Computed values

According to r²SCAN+rVV10, PtPd2Si2 in P4/mbm (remark: doubtful: it includes the strain energy of another functional's geometry) has a formation energy of -0.52 eV per atom. According to HSE06, Cu5ZnAl2 in Cmmm (remark: doubtful: it includes the strain energy of another functional's geometry) has a formation energy of -0.18 eV per atom. According to TM, GaAl3N3P in Cm has a formation energy of -0.76 eV per atom. At the BLYP level, NbNiAl2 in Pmmn (remark: doubtful: it includes the strain energy of another functional's geometry) shows a formation energy of -0.35 eV per atom. At the HSE06 level, CuHf3N4 in Pm-3m (remark: doubtful: it includes the strain energy of another functional's geometry) shows a formation energy of -1.29 eV per atom. At the HSE06 level, AlInB2PAs3 in Cm shows a formation energy of -0.04 eV per atom. At the PBEsol level, Bi4AsPSe3S in Cm shows a formation energy of -0.21 eV per atom. According to PBEsol, Ag2Sb2Se3S3 in Cm has a formation energy of -0.06 eV per atom. At the HSE06+D3(BJ) level, Hf3TaS6Te2 in C2/m shows a formation energy of -1.44 eV per atom. At the PBEsol level, K6O2Te in P-31m shows a formation energy of -1.04 eV per atom. At the PBEsol level, AgInSeS in Pm shows a formation energy of -0.34 eV per atom. According to LDA, AlIn3Te4 in I422 has a formation energy of -0.16 eV per atom. At the r²SCAN+SOC level, Ta2SiC in Immm shows a formation energy of -0.21 eV per atom. At the r²SCAN level, VRhCo4 in F-43m (remark: doubtful) shows a formation energy of -0.10 eV per atom. At the PET-OMAD-S (machine-learned potential) level, MgTlP in P4/nmm shows a formation energy of -0.29 eV per atom. According to LDA, ZrTaSnSe6 in P3m1 has a formation energy of -0.81 eV per atom. According to SCAN+rVV10, Ba3Be3AsP2H3 in R3 has a formation energy of -0.83 eV per atom. According to PBEsol, Sc4SbAs3 in Pm-3m has a formation energy of -1.25 eV per atom. At the SevenNet-0 (machine-learned potential) level, Cd5Se4Te in R3m shows a formation energy of -0.59 eV per atom. According to r²SCAN, MoPt in Pmma has a formation energy of -0.35 eV per atom. At the HSE06 level, KBaSrLa3Ca6 in I4mm shows a formation energy of 0.11 eV per atom. According to HSE06, K2PdS2 in Cmc21 has a formation energy of -1.04 eV per atom. According to HSE06, HgSb2S2Cl2 in C2/m (remark: doubtful: it includes the strain energy of another functional's geometry) has a formation energy of -0.45 eV per atom. At the PBEsol level, Sn4GeTe5 in I4 shows a formation energy of -0.24 eV per atom. According to r²SCAN, ZrRuAu2 in P4/mmm has a formation energy of -0.43 eV per atom. According to r²SCAN, Ag2Ga2SeSTe2 in P1 has a formation energy of -0.45 eV per atom. According to rVV10, InBrI2 in Cm has a formation energy of -0.87 eV per atom. At the RPA@r²SCAN level, ZrCo3B in Pm-3m shows a formation energy of -0.31 eV per atom. At the rMS-RPBEl level, Mg4PdSn in I422 shows a formation energy of -0.32 eV per atom. At the HSE06 level, Mn7Al2 in P-3m1 (remark: doubtful) shows a formation energy of 0.05 eV per atom. At the PBEsol level, ScInN2 in Pmma shows a formation energy of -0.90 eV per atom. According to r²SCAN, Cs2TaSCl5 in I4mm has a formation energy of -1.92 eV per atom.